HSE06 hybrid DFT gives TiCrNiAl (space group F-43m) (remark: doubtful: it includes the strain energy of another functional's geometry) a formation energy from the elements of -0.4 eV per atom.

r2SCAN-L predicts that RuPb (space group Pm-3m) has an atomic volume of 19 Å3/atom.